Computed values

| Formula | Symmetry | Theory | Result |
|---|---|---|---|
| TaAl4 intermetallic | I4/m | r²SCAN | calculated E_g (with SOC) 0.00 eV |
| BiKO8Te2 | C2/c | r²SCAN | valence-band separation E_v1 − E_v2 0.53 eV |
| VNi14Ge (vanadium nickel germanide) | P4/mmm | r²SCAN | ⟨q_Bader⟩(V) 1.13 e; ⟨q_Bader⟩(Ni) -0.10 e; ⟨q_Bader⟩(Ge) 0.21 e |
| AsGeLa4S2 | P2/m | r2SCAN+rVV10 | DOS at E_F 0.27 per eV per atom |
| DyGa intermetallic | Cmcm | r²SCAN | plasma energy ħω_p 3.24 eV; √⟨v_F²⟩ 4.17 ×10⁵ m/s; figure of merit ρ_0λ 20.6 ×10⁻¹⁶ Ω m²; ħω_p,min 2.62 eV; maximum plasma frequency 3.82 eV; ρ_0λ along the best axis 14.8 ×10⁻¹⁶ Ω m² |
| Nb2Rh4Zn3 intermetallic | C2/m | r²SCAN | stiffness coefficient c11 307 GPa; stiffness coefficient c12 193 GPa; stiffness coefficient c13 143 GPa; stiffness coefficient c22 252 GPa; stiffness coefficient c23 162 GPa; stiffness coefficient c33 293 GPa |
| half-Heusler BiPdYb | - | r2SCAN+rVV10 | magnitude of the Yb spin magnetic moment with spin-orbit coupling 0.26 Bohr magnetons |
| Ti2VCu | P4/mmm | r²SCAN | plasma energy ħω_p 2.46 eV; √⟨v_F²⟩ 2.29 ×10⁵ m/s; figure of merit ρ_0λ 20.4 ×10⁻¹⁶ Ω m²; ħω_p,min 2.38 eV; maximum plasma frequency 2.50 eV; ρ_0λ along the best axis 19.3 ×10⁻¹⁶ Ω m² |
| ScAl3Ge3 (scandium aluminum germanide) | R-3 | r²SCAN | stiffness coefficient c15 -7.6 GPa |
| Ir5Al intermetallic | Cmmm | r²SCAN | DOS at E_F 0.82 per eV per atom |
| Mg4MnPd15 intermetallic | P4/mmm | r²SCAN | distance between the nearest manganese and palladium atoms 2.75 Å; NN Pd–Pd separation 2.75 Å; distance between the nearest magnesium and palladium atoms 2.77 Å |
| Y2Ag2Al3 intermetallic | C2/m | r²SCAN | CIE 1976 lightness 77; a* 2; color parameter b* 2; chroma C* 3 |